First-principles data

crystal & functional & shortest Mo-Cl distance, centre to ligand [Å] & d_max(Mo-Cl), center to ligand [Å] & Mo-N bond distance, center to ligand [Å] & IAO atomic charge at the Mo center [e] & Bader charge of the central Mo atom [e] \\
\hline
gaseous MoCl5(NHMe) & PBE0-D3(BJ) & 2.288 & 2.329 & 1.932 & 1.32 & 2.33 \\